When the Σ3 (112)[1-10] symmetric tilt CSL boundary in CsCl-type RuAl with Ru substituted by Zn (one solute atom per 0.87 nm²) is calculated with PBEsol (remark: not checked against measurements), the segregation energy from a substitutional site in bulk RuAl (negative if bound) (most stable site) is -0.37 eV.